DFT results

Si [Fd-3m], In_Si at a 60-degree perfect dislocation, Burgers vector 1/2⟨110⟩, line along ⟨110⟩, glide plane (111), core structure: glide set, with a 5/7 ring and its core atoms paired along the line, one defect per 15.4 Å of line / HSE06 on r2SCAN geometries (remark: not checked against measurements) / most stable charge state (at the core, Fermi level at mid-gap): -1 e / most stable charge state (in the bulk, Fermi level at mid-gap): -1 e / transition level above the bulk valence band (0/-1, in the bulk): 0.13 eV
low-density a-InGaZnO4 model with ρ = 5.24 g·cm⁻³, O atom (bonded to 2 Ga and 1 Zn; 3.40 Å from the defect) at interstitial H (charge -1; as a hydroxyl; nearest metals Ga at 2.4 Å, Zn at 2.5 Å, Ga at 3.1 Å, Ga at 3.6 Å and Zn at 3.6 Å) / HSE06 on r2SCAN geometries (remark: such values missed their lab check; a learned potential made the glass; it may ionize in a larger cell; metals trap two of the electrons, and in HSE06 such forms are almost never as stable as charge +1; includes a lasting rearrangement of the glass) / quadrupole coupling C_Q of ¹⁷O: 5.43 MHz